Calculated properties

Q: What does r2SCAN+rVV10+SOC give for neutral V_Zn in YRh₂Zn₃ (P6/mmm, hexagonal) (simulation box of 36 atoms)?
A: The density of states within about 0.4 eV of the Fermi level is 0.615 states/eV per atom.

Q: What does DFT-HSE06 give for AgRh₃Ni₄Pt (Cm, monoclinic) (remark: doubtful: the cell isn't fully relaxed)?
A: The density of states within about 0.4 eV of the Fermi level is 0.427 states/eV per atom, the spin polarisation near the Fermi level is -42.05 %, the largest spin moment on one atom is 1.289 μB and the energy of mixing from AgRh3Pt5 and AgRh3Ni5 in the Fmm2 structure is -53.99 meV/atom.

Q: What does DFT-PBEsol give for Mg_Zn (next to 4 Au, 4 Ir and 6 Zn) in Ir₂AuZn₃ (P4/mmm, tetragonal) (site fraction 1/12)?
A: The density of states within about 0.4 eV of the Fermi level is 0.374 states/eV per atom.

Q: What does DFT-HSE06 give for Pt₂CuAl (P4/mmm, tetragonal)?
A: The density of states within about 0.4 eV of the Fermi level is 0.167 states/eV per atom.

Q: What does DFT-PBEsol give for IrPd₃Ge₂Si₂ (Pm, monoclinic)?
A: The density of states within about 0.4 eV of the Fermi level is 0.256 states/eV per atom.

Task: estimate the DFT-r2SCAN result for neutral Ir_Pt (site 2 of 3) in IrPt₃Ge₄ (Pm, monoclinic) (simulation box of 32 atoms).
Answer: density of states within about 0.4 eV of the Fermi level 0.247 states/eV per atom

Q: What does r2SCAN+rVV10 give for a neutral Ge-on-Cr antisite in V6CrGe (Pm-3) (32-atom cell)?
A: The density of states within about 0.4 eV of the Fermi level is 0.909 states/eV per atom.

Q: What does HSEsol give for Ta_Ti in Ti₂FePt (P4/mmm, tetragonal) (site fraction 1/16)?
A: The density of states within about 0.4 eV of the Fermi level is 0.510 states/eV per atom.